Calculated properties

crystal  space group  functional  DOS at EF [per eV per atom]
rhombohedral La4Y3ScSe8  R-3m  r2SCAN+rVV10  0.51